Calculated properties

Formula; System; Theory; Remark; Average initial-state O 1s core-level binding energy shift relative to the same atoms in the defect-free structure [eV]
amorphous InGaZnO4 of low density (5.24 g/cm³); "10 O atoms (those within 4 Å of the defect) at interstitial H (charge -1; as H on metal; nearest metals Zn at 1.7 Å, Zn at 1.8 Å, Zn at 2.9 Å, In at 3.0 Å and Ga at 3.6 Å)"; r2SCAN meta-GGA; "not checked against measurements; a learned potential made the glass; usually not the lowest form at this charge; includes a lasting rearrangement of the glass; without the cell's charged background, about 0.2 eV higher per unit of positive charge"; -0.16